Simulation summary

SnH3SBr3 in #26 | r2SCAN+rVV10 | energy above hull: 25 meV/atom | cohesive energy: 2.69 eV/atom | density: 3.46 g/cm³ | formation energy with spin-orbit coupling: -0.440 eV/atom
ordered Na1.5Li0.5PuS3 in #12 | DFT-r2SCAN | energy above hull: 2 meV/atom | cohesive energy: 4.11 eV/atom | density: 4.69 g/cm³ | formation energy with spin-orbit coupling: -1.703 eV/atom